* V_N–F complex near the Si3N4/polar GaN interface, 3.9 Å into the GaN from its (0001) gallium-face interface with Si3N4 (interface 1): DFT-r2SCAN (remark: one site in one model; not checked against measurements) energy released on binding a free F atom, with the defect in charge state +2 both before and after 6.43 eV, energy released on binding a free F atom, with the defect in charge state +1 both before and after 4.28 eV, energy released on binding a free F atom, with the defect in charge state 0 both before and after 4.61 eV, F BE w.r.t. isolated atom (Fermi level at GaN VB maximum, positive = bound) 6.34 eV, F binding energy relative to the gas-phase atom (positive when bound, EF midway between the VBM and CBM of GaN) 5.16 eV, binding energy with respect to free atomic fluorine for a Fermi level at the GaN conduction-band edge (positive means favourable) 4.61 eV
* an O vacancy with added F near the interface of amorphous La2O3 on amorphous SiO2, 1.8 Å into the amorphous La2O3 from interface 1: HISS (remark: one site in one model; a nearby site is lower; a lower state of another sort isn't counted; includes a wider rearrangement of the stack; not checked against measurements) energy released on binding a free F atom, with the defect in charge state +1 both before and after 7.46 eV
* near-interfacial V_O defect with one F atom added, a-Al2O3 on a-SiO2, d_int = 5.2 Å (in a-Al2O3, from interface #1): HISS (remark: one site in one model; includes a wider rearrangement of the stack; not checked against measurements) energy released on binding a free F atom, with the defect in charge state +1 both before and after 8.05 eV
* Si_2Ge≡Ge• dangling bond with added F, near the SiO2/relaxed Si0.75Ge0.25(001) interface, in the Si0.75Ge0.25, 0.9 Å away from interface 1: HISS (remark: one site in one model; the site was built around H, so may be tight; a lower structure may be missing; the passivant doesn't stay bonded at the defect; the defect moves or rebonds away from this site; not checked against measurements) energy released on binding a free F atom, with the defect in charge state -1 both before and after 3.68 eV
* V_S–F complex near the a-SiO2/1L-MoS2 interface, 1.5 Å inside the MoS2 monolayer, measured from interface 1: r2SCAN+rVV10 (remark: one site in one model; a broken-symmetry spin state; not checked against measurements) energy released on binding a free F atom, with the defect in charge state -1 both before and after 4.12 eV, energy to remove the bound F as a free atom, with EF at the CBM of monolayer MoS2 4.12 eV
* O vacancy with added F near the interface of SiO2 on the polar faces of 4H-SiC (model 3), 0.8 Å from interface 1 on the amorphous SiO2 side, Si-face (0001) 4H-SiC/SiO2 interface: HISS (remark: one site in one model; the passivant doesn't stay bonded at the defect; not checked against measurements) energy released on binding a free F atom, with the defect in charge state 0 both before and after 4.58 eV, energy released on binding a free F atom with the Fermi level in the middle of the 4H-SiC band gap 4.58 eV, E_bind(F) (isolated-atom reference, exothermic positive, EF = E_CBM of 4H-SiC) 5.46 eV
* an O vacancy with added F near the interface of orthorhombic Hf0.5Zr0.5O2(100) on amorphous SiO2, 1.8 Å into the orthorhombic Hf0.5Zr0.5O2 from interface 2: DFT-r2SCAN (remark: one site in one model; not checked against measurements) energy released on binding a free F atom, with the defect in charge state +1 both before and after 7.08 eV, binding energy (positive if bound) relative to a free F atom (Fermi level at the VBM of orthorhombic Hf0.5Zr0.5O2) 4.03 eV, binding energy (positive if bound) relative to a free F atom (Fermi level at mid-gap of orthorhombic Hf0.5Zr0.5O2) 6.26 eV, binding energy (positive if bound) relative to a free F atom (Fermi level at the CBM of orthorhombic Hf0.5Zr0.5O2) 5.27 eV
* C substituting for O, with F added, near the a-HfO2/a-InGaZnO4 interface, d_int = 0.9 Å (in a-InGaZnO4, from interface #1): DFT-r2SCAN (remark: one site in one model; includes a wider rearrangement of the stack; an unsure charge correction; not checked against measurements) energy released on binding a free F atom, with the defect in charge state +3 both before and after 5.04 eV, fluorine binding energy (positive when bound, relative to the free atom) for EF at the bottom of the conduction band of amorphous InGaZnO4 4.74 eV
* near-interface V_O–F defect in the Al2O3/In0.5Ga0.5As(110) stack, in a-Al2O3, 0.3 Å from In0.5Ga0.5As/Al2O3 interface 1 at the top In0.5Ga0.5As(110) surface: HISS (remark: one site in one model; includes a wider rearrangement of the stack; the carrier is trapped on other atoms nearby; not checked against measurements) energy released on binding a free F atom, with the defect in charge state +1 both before and after 4.74 eV, F BE w.r.t. isolated atom (Fermi level at In0.5Ga0.5As VB maximum, positive = bound) 4.74 eV
* •N≡Ga3 dangling bond with an added F, near the interface of Al2O3 on GaN(0001), 1.3 Å into the GaN from its (000-1) nitrogen-face interface with Al2O3 (interface 2): HISS (remark: one site in one model; the site was built around H, so may be tight; a lower structure may be missing; the passivant doesn't stay bonded at the defect; the defect moves or rebonds away from this site; its depth differs with its charge; not checked against measurements) binding energy with respect to free atomic fluorine for a Fermi level at the GaN conduction-band edge (positive means favourable) 4.09 eV
* O vacancy near the Al2O3-on-Ge(001) interface after F addition to the defect, a-Al2O3 region, 0.4 Å from interface 1 (top face of Ge(001) facing Al2O3): HISS (remark: one site in one model; includes a wider rearrangement of the stack; the carrier is trapped on other atoms nearby; its rebonding leaves an atom further out short of a bond; not checked against measurements) energy released on binding a free F atom, with the defect in charge state -2 both before and after 4.60 eV
* Si dangling bond (backed by three O) with added F near the interface of SiO2 on Si0.5Ge0.5(001) strained to Si, d_int = 3.2 Å (in a-SiO2, from interface #2): HISS (remark: one site in one model; the site was built around H, so may be tight; a lower structure may be missing; not checked against measurements) energy released on binding a free F atom, with the defect in charge state 0 both before and after 7.10 eV, F BE w.r.t. isolated atom (Fermi level at Si0.5Ge0.5 VB maximum, positive = bound) 7.10 eV, F binding energy relative to the gas-phase atom (positive when bound, EF midway between the VBM and CBM of Si0.5Ge0.5) 7.10 eV, binding energy with respect to free atomic fluorine for a Fermi level at the Si0.5Ge0.5 conduction-band edge (positive means favourable) 7.10 eV